DFT results

H-decorated P_Si near the (001) Si–Al$_2$O$_3$ interface, interface 1 (Al$_2$O$_3$ on the upper Si(001) face), 3.2 Å into the Si; r2SCAN (remark: one site in one model; includes a wider rearrangement of the stack; the passivant doesn't stay bonded at the defect; not checked against measurements); binding energy (positive if bound) relative to interstitial H 7.9 Å into the Si (Fermi level at the VBM of Si): 0.04 eV; binding energy (positive if bound) relative to interstitial H 7.9 Å into the Si (Fermi level at mid-gap of Si): 0.80 eV; binding energy (positive if bound) relative to interstitial H 7.9 Å into the Si (Fermi level at the CBM of Si): 1.15 eV